Relaxed structures from a DFT study of these cases:
- the reaction Sr* + PEt3(g) → Sr(PEt3)* at a top Sr atom (originally bonded to 7 F) on SrF2(111)
- the reaction Sr(PEt3)* + 2 F* → Sr vacancy + SrF2(PEt3)(g) at a top Sr atom (originally bonded to 7 F) on SrF2(111)
- the reaction Sr* + 2 F* → Sr vacancy + SrF2(g) at a top Sr atom (originally bonded to 7 F) on SrF2(111)
- the reaction Sr* + 2 F* + PEt3(g) → Sr vacancy + SrF2(PEt3)(g) at a top Sr atom (originally bonded to 7 F) on SrF2(111)
- the etch reaction SrF2(s) + PEt3(g) → SrF2(PEt3)(g) of bulk SrF2 (Fm-3m)
- a top Sr atom (originally bonded to 7 F) carrying 1 PEt3 on SrF2(111)

They can include metastable forms and reference structures, such as a clean host or a free molecule. Learned potentials proposed many of the starting structures, and made any amorphous part.

A slab (C6F54H15PSr27), relaxed in r2SCAN+rVV10 with the first 18 atoms held:
103
Lattice="12.2258 0 0 6.1129 10.5879 0 0 0 27.5" pbc="T T F"
F 2.039 3.528 6.001
F 6.114 3.528 6.001
F 10.19 3.528 6
F 4.077 7.057 6.001
F 8.152 7.057 6.001
F 12.227 7.057 6.001
F 6.114 10.587 6.001
F 10.19 10.587 6
F 14.265 10.586 6.001
Sr 4.076 2.352 6.808
Sr 8.152 2.352 6.808
Sr 12.227 2.352 6.808
Sr 6.114 5.881 6.809
Sr 10.189 5.881 6.808
Sr 14.265 5.881 6.808
Sr 8.152 9.41 6.808
Sr 12.227 9.41 6.808
Sr 16.302 9.41 6.809
F 2.04 1.175 7.65
F 6.114 1.175 7.65
F 6.113 8.234 7.65
F 10.19 8.235 7.65
F 14.265 8.233 7.65
F 10.19 1.176 7.656
F 4.077 4.705 7.65
F 8.153 4.704 7.656
F 12.227 4.704 7.656
F 4.077 2.353 9.282
F 8.151 2.351 9.285
F 12.228 2.351 9.285
F 6.116 5.88 9.286
F 10.189 5.882 9.285
F 14.262 5.88 9.286
F 8.15 9.41 9.283
F 12.228 9.409 9.282
F 16.302 9.413 9.286
Sr 2.039 1.175 10.124
Sr 6.114 1.176 10.124
Sr 10.19 1.184 10.14
Sr 4.078 4.705 10.124
Sr 8.159 4.7 10.14
Sr 12.22 4.701 10.14
Sr 6.114 8.236 10.124
Sr 10.19 8.235 10.124
Sr 14.263 8.233 10.124
F 0.001 0.002 10.974
F 4.077 -0.001 10.965
F 8.152 0 10.971
F 2.038 3.528 10.971
F 6.117 3.528 10.975
F 10.19 3.529 10.981
F 4.076 7.058 10.966
F 8.152 7.057 10.972
F 12.225 7.057 10.975
F 2.052 1.168 12.596
F 6.102 1.169 12.598
F 10.191 1.177 12.629
F 4.08 4.701 12.6
F 8.153 4.703 12.63
F 12.224 4.705 12.63
F 6.115 8.24 12.6
F 10.189 8.249 12.598
F 14.259 8.233 12.601
Sr 0.007 0.001 13.447
Sr 4.076 0 13.445
Sr 2.047 3.525 13.438
Sr 6.113 3.524 13.448
Sr 4.076 7.059 13.433
Sr 8.151 7.067 13.439
Sr 12.222 7.062 13.449
Sr 14.256 10.583 13.438
Sr 10.19 3.527 13.52
F 6.104 5.892 14.248
F 14.277 5.885 14.25
F 16.298 9.4 14.25
F 8.103 2.314 14.269
F 12.289 2.327 14.266
F 4.078 2.351 14.273
F 10.179 5.945 14.27
F 8.152 9.412 14.273
F 12.225 9.41 14.274
H 7.653 4.918 15.914
H 10.264 0.581 15.951
H 12.694 5.051 15.976
P 10.198 3.513 16.727
C 10.492 0.732 17.007
C 7.643 4.65 16.972
C 12.448 5.166 17.033
H 11.573 0.857 17.099
H 7.2 3.655 17.056
H 11.799 6.039 17.129
H 8.662 1.8 17.407
H 12.442 3.048 17.433
H 9.475 5.692 17.421
H 6.979 5.353 17.479
H 16.332 10.402 17.532
C 9.736 1.935 17.564
C 11.783 3.907 17.582
C 9.051 4.694 17.558
H 13.378 5.385 17.561
H 9.896 2.038 18.643
H 9.037 4.492 18.635
H 11.602 3.994 18.66

A slab (C6F54H15PSr27), relaxed in r2SCAN+rVV10 with the first 18 atoms held:
103
Lattice="12.2258 0 0 6.1129 10.5879 0 0 0 27.5" pbc="T T F"
F 2.039 3.528 6.001
F 6.114 3.528 6.001
F 10.19 3.528 6
F 4.077 7.057 6.001
F 8.152 7.057 6.001
F 12.227 7.057 6.001
F 6.114 10.587 6.001
F 10.19 10.587 6
F 14.265 10.586 6.001
Sr 4.076 2.352 6.808
Sr 8.152 2.352 6.808
Sr 12.227 2.352 6.808
Sr 6.114 5.881 6.809
Sr 10.189 5.881 6.808
Sr 14.265 5.881 6.808
Sr 8.152 9.41 6.808
Sr 12.227 9.41 6.808
Sr 16.302 9.41 6.809
F 2.039 1.175 7.65
F 6.113 1.175 7.648
F 10.189 8.235 7.648
F 14.265 8.233 7.648
F 10.189 1.176 7.656
F 4.076 4.705 7.65
F 8.152 4.704 7.655
F 12.227 4.704 7.654
F 6.114 8.234 7.651
F 12.227 2.35 9.285
F 4.075 2.353 9.281
F 8.151 2.351 9.285
F 6.117 5.88 9.285
F 10.189 5.88 9.284
F 14.264 5.878 9.284
F 8.149 9.409 9.282
F 12.228 9.409 9.281
F 16.304 9.412 9.285
Sr 2.037 1.175 10.127
Sr 6.112 1.175 10.122
Sr 10.19 1.182 10.14
Sr 4.077 4.704 10.125
Sr 8.158 4.7 10.14
Sr 12.22 4.698 10.139
Sr 6.115 8.233 10.129
Sr 10.188 8.234 10.124
Sr 14.267 8.232 10.12
F 4.072 0 10.963
F 2.04 3.527 10.972
F 6.114 3.526 10.971
F 10.187 3.527 10.983
F 4.079 7.055 10.969
F 8.153 7.055 10.974
F 12.227 7.057 10.963
F 6.113 10.586 10.977
F 14.264 10.586 10.967
F 2.042 1.171 12.602
F 6.097 1.164 12.59
F 10.192 1.176 12.63
F 4.079 4.703 12.603
F 8.147 4.702 12.626
F 12.23 4.698 12.621
F 6.119 8.231 12.607
F 14.268 8.229 12.593
F 10.189 8.252 12.594
Sr 4.074 -0.001 13.444
Sr 2.04 3.527 13.446
Sr 6.11 3.52 13.444
Sr 4.081 7.051 13.442
Sr 8.156 7.062 13.449
Sr 12.234 7.066 13.428
Sr 14.255 10.579 13.432
Sr 10.179 3.53 13.519
Sr 6.118 10.587 13.452
F 10.209 5.938 14.219
F 16.298 9.39 14.239
F 4.075 2.349 14.269
F 8.091 2.305 14.254
F 12.271 2.334 14.288
F 6.113 5.876 14.276
F 14.271 5.883 14.26
F 8.152 9.412 14.273
F 12.228 9.409 14.263
H 10.346 0.654 15.873
H 12.221 5.427 16.021
H 7.906 5.639 16.232
H 9.407 6.449 16.678
P 10.085 3.508 16.759
C 10.539 0.74 16.944
H 12.432 3.112 16.993
H 11.612 0.891 17.078
C 12.258 5.259 17.1
C 8.56 5.887 17.072
H 8.66 1.698 17.395
C 11.765 3.856 17.439
H 13.29 5.408 17.422
H 16.391 10.369 17.397
C 9.728 1.88 17.549
H 11.644 6.025 17.577
H 7.997 6.537 17.745
C 9.01 4.616 17.789
H 8.134 4.025 18.073
H 11.765 3.693 18.524
H 9.892 1.949 18.631
H 9.539 4.855 18.719

A slab (C6F54H15PSr27), relaxed in r2SCAN+rVV10 with the first 18 atoms held:
103
Lattice="12.2258 0 0 6.1129 10.5879 0 0 0 27.5" pbc="T T F"
F 2.039 3.528 6.001
F 6.114 3.528 6.001
F 10.19 3.528 6
F 4.077 7.057 6.001
F 8.152 7.057 6.001
F 12.227 7.057 6.001
F 6.114 10.587 6.001
F 10.19 10.587 6
F 14.265 10.586 6.001
Sr 4.076 2.352 6.808
Sr 8.152 2.352 6.808
Sr 12.227 2.352 6.808
Sr 6.114 5.881 6.809
Sr 10.189 5.881 6.808
Sr 14.265 5.881 6.808
Sr 8.152 9.41 6.808
Sr 12.227 9.41 6.808
Sr 16.302 9.41 6.809
F 2.04 1.175 7.648
F 4.077 4.706 7.65
F 10.19 8.235 7.65
F 6.114 1.175 7.65
F 10.189 1.176 7.656
F 8.152 4.704 7.655
F 12.226 4.705 7.655
F 6.113 8.234 7.651
F 14.265 8.234 7.651
F 4.078 2.354 9.282
F 8.152 2.351 9.286
F 12.229 2.351 9.285
F 6.116 5.881 9.285
F 10.19 5.884 9.285
F 14.264 5.881 9.286
F 8.151 9.41 9.282
F 12.23 9.41 9.283
F 16.302 9.412 9.286
Sr 2.041 1.175 10.122
Sr 6.116 1.176 10.126
Sr 10.19 1.183 10.139
Sr 4.079 4.707 10.123
Sr 8.158 4.702 10.137
Sr 12.22 4.702 10.136
Sr 6.113 8.235 10.125
Sr 10.19 8.236 10.125
Sr 14.266 8.234 10.127
F 0.002 0 10.973
F 4.08 0.003 10.963
F 8.153 -0.001 10.978
F 2.041 3.53 10.966
F 6.114 3.529 10.974
F 10.19 3.53 10.978
F 4.076 7.059 10.975
F 8.15 7.06 10.972
F 12.228 7.058 10.973
F 2.055 1.167 12.593
F 6.108 1.171 12.603
F 10.192 1.175 12.627
F 4.08 4.711 12.603
F 8.148 4.705 12.619
F 12.229 4.705 12.624
F 6.109 8.236 12.605
F 14.268 8.232 12.61
F 10.19 8.255 12.594
Sr 4.079 0 13.444
Sr 2.051 3.526 13.428
Sr 6.115 3.529 13.447
Sr 8.147 7.066 13.44
Sr 12.227 7.062 13.442
Sr 6.121 10.585 13.443
Sr 8.15 0 13.451
Sr 10.183 3.531 13.51
Sr 4.076 7.058 13.451
F 10.179 5.953 14.237
F 8.112 2.329 14.264
F 12.295 2.325 14.251
F 4.076 2.354 14.267
F 6.11 5.886 14.271
F 14.267 5.876 14.286
F 8.152 9.413 14.272
F 12.227 9.406 14.276
F 16.304 9.409 14.271
H 10.557 0.819 16.088
H 12.628 4.922 16.22
H 11.282 5.985 16.534
P 10.63 3.71 16.675
H 12.486 2.236 16.847
C 11.809 5.11 16.927
C 10.768 0.968 17.149
C 11.533 2.269 17.381
H 11.334 0.104 17.503
H 8.394 3.48 17.5
H 9.807 0.967 17.669
H 9.016 5.083 17.778
C 9.262 4.021 17.888
C 12.375 5.403 18.313
H 13.132 6.188 18.254
H 11.751 2.408 18.443
H 12.846 4.524 18.756
H 11.599 5.75 18.995
C 9.473 3.66 19.356
H 9.634 2.588 19.48
H 10.33 4.172 19.791
H 8.591 3.925 19.945

A molecule (C6F2H15PSr), relaxed in r2SCAN+rVV10:
25
C6F2H15PSr
Sr -1.59 -3.117 -0.478
F 0.302 -3.929 0.123
F -3.241 -2.689 0.82
P -0.383 -0.217 -0.405
C 0.267 0.781 -1.817
C 1.069 2.032 -1.473
C -1.449 0.976 0.505
C -2.085 0.355 1.748
C 1.071 -0.393 0.709
C 2.195 -1.214 0.084
H 0.867 0.103 -2.429
H -0.605 1.038 -2.425
H 1.973 1.786 -0.916
H 1.375 2.549 -2.384
H 0.487 2.735 -0.877
H -0.863 1.862 0.768
H -2.225 1.3 -0.196
H -2.76 1.068 2.223
H -1.327 0.084 2.485
H -2.654 -0.546 1.505
H 1.412 0.602 1.014
H 0.71 -0.896 1.61
H 2.57 -0.752 -0.832
H 3.035 -1.293 0.776
H 1.85 -2.225 -0.139

A molecule (C6F2H15PSr), relaxed in r2SCAN+rVV10:
25
C6F2H15PSr
Sr -1.257 -3.432 -0.238
F -2.849 -2.211 0.539
F 0.117 -4.528 0.977
P 0.032 -0.601 -0.645
C 1.148 0.206 -1.872
C 1.51 1.672 -1.661
C -1.433 0.518 -0.479
C -1.322 1.728 0.443
C 0.932 -0.415 0.949
C 0.244 -1.199 2.069
H 0.675 0.072 -2.85
H 2.051 -0.413 -1.891
H 2.234 1.997 -2.411
H 0.634 2.314 -1.751
H 1.954 1.842 -0.679
H -1.683 0.826 -1.501
H -2.247 -0.132 -0.143
H -0.503 2.395 0.176
H -2.248 2.305 0.407
H -1.177 1.42 1.479
H 1.022 0.643 1.208
H 1.945 -0.795 0.788
H 0.356 -2.278 1.923
H -0.823 -0.974 2.127
H 0.689 -0.961 3.037
